Simulation summary

Compound & System & Functional & Remark & IP (average of both sides) [eV] & E$_{vac}$ − E$_{CBM}$ averaged over both faces [eV] & Theoretical bandgap (counting any surface states) [eV] \\
\hline
m-ZrO$_2$ ($\bar{1}$11) slab in vacuum (P21/c, 5 cation layers) & peroxide-type oxygen adsorption on both sides, 1 O per side per 44 Å² cell & r2SCAN+rVV10 & not checked against measurements; the k-mesh can miss a band edge & 7.30 & 3.16 & 4.14 \\